Calculated properties

| compound | space group | system | method | remark | m_e* [m₀] |
|---|---|---|---|---|---|
| PbZnSe2 | P3m1 | - | LDA | - | 0.32 |
| Ti₂CO₆ | C222, #21 | - | PBE+U | doubtful | 1.84 |
| MgScGaO₄ | R3m, #160 | under biaxial strain of +1.6% in the (0001) plane, other dimensions fixed | GGA-PBEsol | - | 0.40 |
| Ba₂ScNbO₆ | P4/mmm, #123 | - | revTPSS | doubtful | 0.42 |